Computed values

DFT (PBEsol) gives the point defect Ga_Ge in Sr2GeO4 [P2_1/c] (1 in 4) a substitution energy of 2.11 eV.
r2SCAN meta-GGA predicts that W substituting for Mo in MoCoGa [F-43m] (1 in 8) has a substitution energy of 0.23 eV.